Computed values

Formula  Method  Remark  Reaction enthalpy at 298 K [kJ/mol]
vapor-phase conversion of WOCl4 and Al(CH3)3 into WO(CH3)Cl3 and Al(CH3)2Cl by exchange of ligands  CCSD(T)//ωB97X-D3(BJ)  not checked against measurements  -75.2